Simulation summary

MnAu4 [I4/m], on the lattice of TiAu4 by HSE06 hybrid DFT → density of states within about 0.2 eV of the Fermi level 0.237 states/eV per atom, spin polarisation near the Fermi level -3.67 %, largest spin moment on one atom 4.511 μB; vs expt.: unstrained MnAu4 (I4/m): ordered moment = 4.15 μB (for Mn, ordered alloy)
tetragonal Rb2MnCl4Br2 [#139], at the lattice parameters of K2MnCl4Br2 by PBEsol+U → largest spin moment on one atom 3.509 μB
La2Al3Sn [Pmm2] by SevenNet-0 (machine-learned potential) → energy of formation -0.57 eV/atom
orthorhombic intermetallic TiNbRu3Ga [#38], +3% strain applied along the [001] axis by PET-OMat-S (machine-learned potential) → lowest optical phonon at the zone centre (negative if imaginary) 113.0 cm⁻¹
trigonal AlAsSiS [#156] by HSE06+D3(BJ) → mean electron mass 0.45 m_e
Cu2HgTiS4 [I-42m] by r2SCAN meta-GGA → lowest optical phonon at the zone centre (negative if imaginary) 43.62 cm⁻¹
monoclinic intermetallic Ag2CuAl [#10] by DFT (PBEsol) → volume 15.0 Å³/atom
monoclinic KMgCuS2 (potassium magnesium copper sulfide) [#13] by DFT (PBEsol) → shear modulus (Hill average) 11.33 GPa, Young's modulus (Hill average) 29.46 GPa, Poisson's ratio (Hill average) 0.300, longitudinal speed of sound in a polycrystal 3.791 km/s, transverse speed of sound in a polycrystal 2.027 km/s
orthorhombic Zr2Zn3Si (zirconium zinc silicide) [#25] by r2SCAN meta-GGA → density 6.769 g/cm³, mean distance to the nearest neighbour 2.563 Å, lattice constant a 3.295 Å, lattice constant b 4.185 Å, lattice constant c 7.236 Å, mean distance from the Si site to its 3 nearest neighbours 2.427 Å
tetragonal intermetallic TaAu [#123], 3/3 superlattice by r2SCAN meta-GGA → phonon-limited resistivity at 300 K 26.5 μΩ cm
tetragonal ordered MgS0.8Te0.2 [#119], +1% (001) biaxial strain by r2SCAN+D3(BJ)-ATM → static permittivity 6.6
monoclinic intermetallic TaVGa2 [#6] by r2SCAN meta-GGA → density 10.06 g/cm³, mean distance to the nearest neighbour 2.488 Å, mean distance from Ta to its 11 nearest neighbours 2.823 Å, mean distance from V to its 11 nearest neighbours 2.818 Å
cubic intermetallic HfFeIrIn [#216], +2.4% (110) biaxial strain by DFT (PBEsol) → volume 16.1 Å³/atom
rhombohedral HInO2 [#160] by MACE-MPA-0 (machine-learned potential) → energy of formation -1.55 eV/atom
orthorhombic intermetallic Sc3NiCu2 [#65], -1.5% (001) biaxial strain by r2SCAN meta-GGA → density of states within about 0.2 eV of the Fermi level 0.646 states/eV per atom, mean in-plane stress, positive in tension -2.166 GPa
YAlN2 [P3m1], -1.5% biaxial strain in the (10-10) plane by r2SCAN meta-GGA → lattice constant c 5.400 Å, density 4.255 g/cm³, mean distance to the nearest neighbour 1.964 Å, shortest distance from Y to its first shell of neighbours 2.139 Å, longest distance from Y to its first shell of neighbours 2.327 Å, strain normal to the (10-10) plane 1.594 %
rock salt CdS, +0.5% strain applied along the [111] axis by PBE0 → calculated band gap 1.49 eV; vs expt.: unstrained CdS (P63mc): band gap = 2.4 eV (295 K)
trigonal MgZn2SSe2 [#156] by PET-OMat-S (machine-learned potential) → lowest optical phonon at the zone centre (negative if imaginary) -58.22 cm⁻¹
TiMnRu2 [P4/mmm] by r2SCAN meta-GGA → energy of formation -0.51 eV/atom
rhombohedral Al7P2As3Sb2 [#160] by HSE06 hybrid DFT → calculated band gap 1.00 eV
orthorhombic SrMgAuSi2 (strontium magnesium gold silicide) [#22] by optPBE-vdW → density of states within about 0.4 eV of the Fermi level 0.243 states/eV per atom
LuAu2GaS4 [I-4] by r2SCAN+D4 → volume 22.8 Å³/atom
cubic Fe3Ge (iron germanide) [#223] by DFT-LDA → calculated band gap 0.00 eV
hexagonal intermetallic K2NaBi [#194], -3% equibiaxial strain in (0001), other strain components zero by r2SCAN meta-GGA (remark: without LO-TO splitting) → top optical phonon 167 cm-1
NiPdCu8In2 [Immm] by PET-OMat-S (machine-learned potential) → energy of formation -0.02 eV/atom
tetragonal Cs2KMoBrF5 [#107], -3% (001) biaxial strain by CHGNet 0.3.0+D3(BJ) (machine-learned potential) → energy relative to the unstrained cell 6.505 meV/atom, mean in-plane stress, positive in tension -1.344 GPa
monoclinic LaInCu2O4 (lanthanum indium copper oxide) [#10] by DFT (PBEsol) → highest zone-centre vibration of the computed cell 669.6 cm⁻¹
trigonal TiTa4NbC6 (titanium tantalum niobium carbide) [#156] by PET-MAD-S 1.6 (machine-learned potential) → volume 11.0 Å³/atom
tetragonal Li2CaSiS4 [#121] by r2SCAN meta-GGA → lowest optical phonon at the zone centre (negative if imaginary) 130.0 cm⁻¹, mean electronic relative permittivity 4.519, long-wavelength refractive index (mean over directions) 2.126, birefringence (extraordinary less ordinary index) -0.004
orthorhombic ordered AlP0.75As0.25 [#38], at the lattice parameters of Ga4P3As by PBE0 → calculated band gap 2.71 eV
tetragonal AgCuHgSiSe4 [#82] by r2SCAN meta-GGA → calculated band gap 0.17 eV
SrRhAs [P63/mmc] by DFT (PBEsol) → volume 22.5 Å³/atom